DFT results

Crystal, Symmetry, System, Theory, Remark, Result
rutile TiO2, -, "(110) film at +3% biaxial strain, space group Ima2, the ideal rutile cell's axes a ≤ b", GGA-PBEsol, not checked against measurements; undoped rutile TiO2 comes out much too soft, avg. Ti polar shift ∥ a 0.000 angstrom; site-averaged Ti polar displacement δ_b 0.000 angstrom; mean polar off-centring of titanium along the c axis 0.063 angstrom
wurtzite ZnO, P63mc, "H migration by the interstitial mechanism, path: the lowest for long-range travel, charge +1", HSE, a rival form or path lies close; not checked against measurements, "lowest eigenvalue of the saddle-point elastic dipole tensor relative to the orientation-averaged ground state (positive for lattice expansion) -8.7 eV; intermediate principal component of the activation elastic dipole, saddle point minus orientation-averaged ground state (positive if it expands the crystal) -1.9 eV; ΔP_max, largest principal elastic dipole of the transition state after subtracting the orientation-averaged ground-state dipole (positive for dilatation of the crystal) 0.8 eV"
the gas-phase dissociative electron attachment e⁻ + ZnMe(hmds) → Zn(hmds) + CH3⁻, -, hmds: bis(trimethylsilyl)amido, r2SCAN-D4//ωB97X-D3(BJ), not checked against measurements, thermodynamic threshold (T = 0 K) 3.20 eV
H-covered (11-20) face of 4H-SiC, -, "reaction SiH3(g) + H* → SiH4(g) (abstraction by a radical) at a surface Si atom, surface supercell of 1.07 nm²", RPBE//r2SCAN+rVV10, not checked against measurements, adsorption energy before reaction (negative if bound) 0.07 eV; energy of reaction between isolated reactants and isolated products -0.19 eV; reaction energy excluding product desorption (separated reactants to adsorbed products) -0.09 eV; energy of desorption of the gaseous product -0.09 eV
(101)-oriented α-cristobalite SiO2 with 4.9 single surface silanol groups per square nanometer, -, "etch step (*O)3Si(OH) + H3PO4(g) → (*O)2Si(OH)(OPO(OH)2) + *OH (H3PO4 breaking the Si-O back bond), in-plane cell area of 1.63 nm²", r2SCAN+rVV10, this method missed its lab check on barriers, ΔE‡ relative to the adsorbed reactants 1.30 eV; transition state energy E_TS referenced to the free reactants -0.05 eV; reverse barrier 0.08 eV; overall activation barrier ΔE‡ (largest uphill difference between any state and a subsequent one) 1.30 eV
Ba-doped monoclinic ZrO2 (P21/c) with Ba on 3.12% of cation sites and charge-compensating vacancies on 1.56% of O sites, -, "epitaxially strained to the (001) plane of the polar phase at 0% biaxial strain, in its own lowest-energy orientation, single Zr31BaO63 SQS", r²SCAN, not checked against measurements, calculated bandgap (counting any defect levels) 4.18 eV
asymmetric 55° grain boundary in hexagonal close-packed ruthenium with boundary planes (-11 7 4 1)/(-3 4 -1 -6), -, -, r²SCAN, -, V_xs/A 0.30 angstrom; minimum Ru-Ru distance 2.38 angstrom
gaseous CuCl(CNMe)⁺, -, "doublet, cation of: chloro(methyl isocyanide)copper", ωB97X-D3(BJ), -, net Hirshfeld charge on the Cu atom 0.65 e; net Hirshfeld charge on the Cl atom 0.01 e; Hirshfeld charge on the methyl isocyanide ligand 0.34 e; net Hirshfeld spin population at the Cu site 0.42; net Hirshfeld spin population at the Cl site 0.57; Hirshfeld spin population on the methyl isocyanide ligand 0.02
polar orthorhombic (Pca21) Hf0.5Zr0.5O2 with Ho on 6.25% of the cation sites and compensating vacancies on 1.56% of the O sites, -, "stress-free, one quasi-random Hf15Zr15Ho2O63 cell", r2SCAN+rVV10, -, mean Born effective charge on Ho atoms 3.95 e; mean Born effective charge on Hf atoms 5.22 e; mean Born effective charge on Zr atoms 5.29 e; mean Born effective charge on O atoms -2.63 e
gas-phase ion-pair formation e⁻ + CH3CO → CMe⁺ + O⁻ + e⁻, -, parent molecule: acetyl radical, PBE0-D3(BJ)//ωB97X-D3(BJ), not checked against measurements, thermodynamic threshold (T = 0 K) 15.07 eV
gas-phase reaction AlFI2 → AlF + I2, -, -, PBE0-D3(BJ), not checked against measurements, "reaction enthalpy at 298 K 331.1 kJ/mol; molar reaction entropy at 298 K, 1 bar 127 J/(mol K)"
a shorted capacitor of polar (Pca21) Hf0.5Zr0.5O2 (001) between Ni(001) electrodes, -, "8 cation planes thick, ordered alloy, fcc Ni strained to fit the film, abrupt single-domain model, polarization counted from cubic fluorite", PBEsol with a finer k-mesh on r2SCAN+rVV10 geometries, the same calculation in r2SCAN+rVV10 missed its lab check; includes any change in the interface's bonding, change in electron Schottky barrier height on polarization reversal (P away from minus toward the electrode) -0.16 eV
amorphous ternary oxide containing gallium and zinc in a mole ratio of 2 to 1, -, "Ga atom (neighbours O at 1.79, 1.82 and 1.83 Å; nearest metal Ga at 2.87 Å; 2.15 Å from the defect) at an O vacancy holding one H (charge 0; as H on metal; the missing O was bonded to 2 Ga and 1 Zn; nearest metals Zn at 1.6 Å, Ga at 1.9 Å, Ga at 2.2 Å, Zn at 3.3 Å and Zn at 3.6 Å)", LAK on r2SCAN geometries, a learned potential made the glass; this form is never the stable one in HSE06, site-projected s spin magnetisation (PAW sphere) 0.018 electrons; α minus β p-electron population in the atom's PAW sphere 0.056 electrons; spin-up minus spin-down d occupation in the atom's PAW sphere 0.019 electrons
gaseous GaMe(NEt2), -, name: (diethylamido)(methyl)gallium, binary-encounter-Bethe (BEB) theory on Hartree-Fock orbitals with an ωB97M-V threshold, not checked against measurements, maximum total electron-impact ionization cross section 19.0 Å²; position of the maximum in the electron ionisation cross-section 74 eV
otherwise clean Si (001)-2×1 surface with +1.5% in-plane lattice strain, -, "reaction SiH2Cl* → SiH2* + Cl* (decomposition of an adsorbed fragment; the group's Cl moves to a surface Si atom that is three or more bonds from its site, and its Si atom bonds to a surface Si atom that is two bonds from its site) at the two atoms of one dimer (Si-SiH2Cl and Si-Cl), surface supercell of 2.44 nm²", r2SCAN+rVV10, not checked against measurements; a bare dimer is flat rather than buckled in some state; on this stretched face a flat dimer may be lower; the path was followed in a higher electronic state, E_rxn -0.79 eV
"CoSi(100) surface reaction SiI2N(C(CH3)(NCH(CH3)2))(CH(CH3)2) → iPr-amd + SiI2 (Co/Si termination, all species adsorbed)", -, "iPr-amd: N,N'-diisopropylacetamidinate", rev-vdW-DF2, not checked against measurements, reaction energy at infinite separation of the adsorbed species -1.11 eV